First-principles data

r2SCAN run on Au4Ga3Sn3 (P3m1) finished: interband ε2 (0.5 eV) = 101, interband ε2 (0.75 eV) = 55, interband ε2 (1 eV) = 40, interband ε2 (1.25 eV) = 43, interband ε2 (1.5 eV) = 48, interband ε2 (2 eV) = 29
r2SCAN run on ZrPdSn (Pnma) finished: interband ε2 (0.5 eV) = 46, interband ε2 (0.75 eV) = 38, interband ε2 (1 eV) = 39, interband ε2 (1.25 eV) = 34, interband ε2 (1.5 eV) = 25, interband ε2 (2 eV) = 19